DFT results

When Nb6CoRh (Pm-3) is calculated with LDA, the cell volume per atom is 16 Å³ per atom.